Simulation summary

- Ga vacancy near the interface of SiO₂ on polar GaN, 0.6 Å into the GaN from interface 1 (Ga-face (0001) GaN against SiO₂), site bonded to 3 N + 1 O: DFT (r2SCAN) (remark: one site in one model; one charge is only metastable; includes a wider rearrangement of the stack; the carrier is trapped on other atoms nearby; the same calculation in HSE06 missed its lab check) Fermi level position above the GaN VBM where the stable charge state changes between +1 and 0 3.37 eV
- an N vacancy with added O near the interface of Si3N4 on the polar faces of GaN, 1.4 Å into the GaN from interface 1, the Ga face, (0001), of GaN against Si3N4: TASK (remark: one site in one model; one charge is only metastable; the same calculation in HSE06 missed its lab check) Fermi level position above the GaN VBM where the stable charge state changes between +1 and -1 3.47 eV